Computed values

wurtzite Al0.75Sc0.25N with Hf on 2.08% of the cation sites and C on 2.08% of the anion sites, stress-free, one quasi-random Al35Sc12HfCN47 cell, uniform polarization reversal through the layered hexagonal structure / DFT (LDA) (remark: not checked against measurements) / switching barrier 72.8 meV per formula unit / energy of the reversed state relative to the start, with the dopants left in place 1.9 meV per formula unit / spontaneous polarization (half the charge switched along c) 113.1 μC/cm²
hexacoordinate site on the (100) face of ScF3, reaction Sc(HCOO)* + 2 F* → Sc vacancy + ScF2(HCOO)(g) at a top Sc atom (originally bonded to 6 F), 1.62 nm² cell / RPBE//r²SCAN+rVV10 (remark: not checked against measurements; includes a rearrangement of the surface; the vacancy's form may be peculiar to r2SCAN+rVV10) / desorption energy of the etch product 4.24 eV
substitutional Cl (for Co) at the B20-CoSi/Ti (001)/(0001) coincidence interface, substituting for Co 1.5 Å from the interface plane, towards the Ti, one solute atom per 1.15 nm², matched at 6:15 surface cells, rotated by 0°, Ti strained by 3.4% and -0.5% / DFT-r2SCAN (remark: not checked against measurements; an idealized interface, with no sites tried inside the Ti; the partner has distorted; r2SCAN probably overstates its magnetism; the host has moments that may be an artifact; the interface was relaxed in a higher electronic state; an atom of the other material was displaced; the solute relaxes over 1 Å off that site) / segregation energy from a substitutional site in bulk CoSi (negative if bound) -7.03 eV
α-cristobalite SiO2(101) with 4.9 single silanols per nm², reaction O-W(NtBu)2(NMe2)* + H2S → O-W(NtBu)2(SH)* + HNMe2 (co-reactant's ligand exchange; following O-H* + W(NtBu)2(NMe2)2 → O-W(NtBu)2(NMe2)* + HNMe2; the grafted W is bonded to one O of the surface), 1.63 nm² cell / r²SCAN+rVV10 / length of the new W-S bond in the product 2.33 Å
amorphous Ga-Zn oxide (Ga:Zn = 1:1), Ga atom (neighbours O at 1.86, 1.87, 1.88, 2.09 and 2.15 Å; nearest metal Zn at 2.90 Å; 2.61 Å from the defect) at interstitial H (charge +1; as a hydroxyl; nearest metals Ga at 2.4 Å, Zn at 2.6 Å, Zn at 2.6 Å, Ga at 2.6 Å and Zn at 2.7 Å) / DFT-r2SCAN (remark: not checked against measurements; a learned potential made the glass; without the cell's charged background, about 0.2 eV higher per unit of positive charge; with the core hole its sign may differ) / initial-state Ga 1s binding-energy shift (relative to its element's mean in the defect-free film) 0.62 eV / initial-state Ga 1s binding-energy shift (relative to the same atom without the defect) 0.62 eV
SiH4 adsorbed on Mo(110) precovered with 6.2 I per nm², 1.12 nm² cell / r²SCAN+rVV10//rev-vdW-DF2 (remark: the same calculation in rev-vdW-DF2 missed its lab check on clean surfaces; the layer rearranges into a higher form than its reference, and a lower one may exist; it may split as it lands) / adsorption energy (negative if bound) -0.50 eV
single Bi atom adsorbed on Zr(0001) / DFT-PBEsol / distance to the nearest Zr atom (at its lowest site) 2.94 Å / height above the clean surface's outermost atom (at its lowest site) 2.12 Å / magnitude of its Hirshfeld spin moment (at its lowest site) 0.00 μB
trimolybdenum silicide [Pm-3n], point defect Cu_{Mo} / optB86b-vdW on r²SCAN geometries (remark: not checked against measurements) / solution energy (against bulk Cu and bulk Mo) 1.89 eV
amorphous ternary oxide containing indium and gallium in a mole ratio of 3 to 1, In atom (bonded to 6 O; 4.00 Å from the defect) at an O vacancy with one H 3.7 Å away (charge -1; as H on metal; the missing O was bonded to 2 In and 1 Ga; the metals nearest to the vacant site are In at 2.0 Å, In at 2.0 Å, In at 3.4 Å, In at 3.4 Å and In at 3.5 Å) / HSE06 on r²SCAN geometries (remark: such values missed their lab check, which had only other elements; a learned potential made the glass; metals trap two of the electrons, and in HSE06 such forms are almost never as stable as charge +1) / quadrupole coupling C_Q of ¹¹⁵In 209 MHz
Al(CH3)2 adsorbed on Al/Sc-terminated Al3Sc(111) precovered with 8.6 CH3 per nm², 1.16 nm² cell / r²SCAN+rVV10//rev-vdW-DF2 (remark: the same calculation in rev-vdW-DF2 missed its lab check on clean surfaces) / formation energy (against Al(s), CH4(g) and H2(g)) 1.62 eV / change in adsorption energy from the clean surface (positive if weaker) 1.29 eV
amorphous Ga-Zn oxide (Ga:Zn = 5:1), O atom (bonded to 2 Ga and 1 Zn; 3.82 Å from the defect) at interstitial H (charge -1; as a hydroxyl; nearest metals Ga at 2.3 Å, Ga at 2.5 Å, Ga at 2.6 Å, Zn at 2.7 Å and Ga at 2.9 Å) / DFT-r2SCAN (remark: not checked against measurements; a learned potential made the glass; metals trap two of the electrons; without the cell's charged background, about 0.2 eV higher per unit of positive charge; with the core hole its sign may differ) / initial-state O 1s binding-energy shift (relative to its element's mean in the defect-free film) -0.63 eV / initial-state O 1s binding-energy shift (relative to the same atom without the defect) -0.46 eV
As-substituted zinc blende Al0.67Sc0.33N (4.17% of anion sites), stress-free, one quasi-random Al32Sc16N46As2 cell / r²SCAN+rVV10 (remark: not checked against measurements) / energy relative to the wurtzite phase 104.3 meV per formula unit
wurtzite AlN [P63mc], Pt on Al's site, charge -2, spin 1/2, about C1 symmetry, nucleus: Al with 4 N at 1.88 to 1.89 Å, 5.08 Å from the atom with the most spin / DFT-HSE06 / quadrupole coupling eQVzz/h of ²⁷Al 0.21 MHz / net spin on the atom (in its Voronoi cell) 0.003 electrons / net s spin on the atom (in its PAW sphere) 0.001 electrons / net p spin on the atom (in its PAW sphere) 0.002 electrons
O(2×2)/Ru(0001) surface with hcp-site O at 1/4 ML coverage, F atom (bonded to C, and to Ru of the surface) of intact adsorbed CH3F, coverage 0.99 per nm² / r²SCAN ΔSCF on r²SCAN+rVV10 geometries (remark: its lab check passed, but had no case like this) / core-level F 1s binding energy (from the Fermi level, calibrated to one measured line) 686.54 eV
pristine Al(111) surface, reaction SiH2Cl* → SiH2* + Cl* (further dissociation; following SiH2Cl2 → SiH2Cl* + Cl*; the grafted Si is bonded to one Al of the surface), 1.10 nm² cell / rev-vdW-DF2//r²SCAN+rVV10 (remark: not checked against measurements) / reaction energy 0.17 eV
calcium and titanium co-doped zinc blende Al0.67Sc0.33N, 2.08 at.% Ca and 2.08 at.% Ti on the cation sublattice, stress-free, one quasi-random Al30Sc16TiCaN48 cell / HSE06 on r²SCAN+rVV10 geometries (remark: not checked against measurements) / energy relative to the wurtzite phase 121.3 meV per formula unit